Sn₄TcZn in I4/mcm, tetragonal, (100)-oriented surface by DFT (r2SCAN) -> specific surface energy 0.98 J/m^2
NiTi₂Zr in Cmcm, orthorhombic, (131)-oriented surface, no spin by DFT (r2SCAN) -> specific surface energy 2.23 J/m^2
ordered ZnGeAs₀.₅P₁.₅ in C2, monoclinic, (20-1)-oriented surface by DFT (r2SCAN) -> specific surface energy 0.90 J/m^2
BSi₂Ti₆ in P-62m, hexagonal, (11-21)-oriented surface by DFT (r2SCAN) -> specific surface energy 2.35 J/m^2
ordered In₀.₈₇₅Ga₀.₁₂₅P in F-43m, cubic, (100)-oriented surface by r²SCAN+rVV10 -> specific surface energy 1.11 J/m^2
AlCdSbTe in Pmn2₁, orthorhombic, (010)-oriented surface by r²SCAN+rVV10 -> specific surface energy 0.35 J/m^2
BaCd₄Ge₂ in Cmmm, orthorhombic, (131)-oriented surface by DFT (r2SCAN) -> specific surface energy 0.57 J/m^2
Fe₄HfNb in F-43m, cubic, (331)-oriented surface by DFT (r2SCAN) -> specific surface energy 2.76 J/m^2
HfZn₃ in P6₃/mmc, hexagonal, (10-10)-oriented surface by r²SCAN+rVV10 -> specific surface energy 1.51 J/m^2
HgIn4P4S in R3m, (11-23) surface by DFT (r2SCAN) -> specific surface energy 0.70 J/m^2
ORhZr₃ in Cmcm, orthorhombic, (041)-oriented surface by r²SCAN+rVV10 -> specific surface energy 2.06 J/m^2
Te₃Ti in P2₁/m, monoclinic, (10-3)-oriented surface by r²SCAN+rVV10 (remark: perhaps lowered by a distortion) -> specific surface energy 0.26 J/m^2
Al₈BiP₇ in F-43m, cubic, (110)-oriented surface by DFT (r2SCAN) -> specific surface energy 0.84 J/m^2
Ca4Au5Ge3 in P-6m2, (0001) surface by DFT (r2SCAN) (remark: perhaps lowered by a distortion) -> specific surface energy 0.86 J/m^2
wurtzite InP in P6₃mc, hexagonal, (10-13)-oriented surface by r²SCAN+rVV10 -> specific surface energy 0.93 J/m^2; vs measured: InP (F-43m): surface energy 0.86 J/m² ((110) face, fracture surface energy)
Sc2MgO in R-3m, (0001) surface by DFT (r2SCAN) -> specific surface energy 1.25 J/m^2
ordered Sc₀.₅Ga₀.₅N in Pmc2₁, orthorhombic, (130)-oriented surface by DFT (r2SCAN) -> specific surface energy 1.63 J/m^2
brezinaite (Cr₃S₄), (100)-oriented surface by DFT (r2SCAN) -> specific surface energy 0.55 J/m^2
CuN₂Ti₄ in Cmcm, orthorhombic, (011)-oriented surface by DFT (r2SCAN) -> specific surface energy 2.33 J/m^2
Ti3NbO8 in P2/m, (102) surface by r²SCAN+rVV10 -> specific surface energy 0.93 J/m^2
Co2FeO4 in Imma, (121) surface by DFT (r2SCAN) (remark: may be polar) -> specific surface energy 1.39 J/m^2
AsSc₅Se₅ in C2/m, monoclinic, (20-1)-oriented surface by r²SCAN+rVV10 -> specific surface energy 0.74 J/m^2
In3AlO6 in Ia-3, (111) surface by DFT (r2SCAN) -> specific surface energy 1.00 J/m^2
Mo₃Si₃W₂ in Ibam, orthorhombic, (101)-oriented surface by DFT (r2SCAN) -> specific surface energy 2.42 J/m^2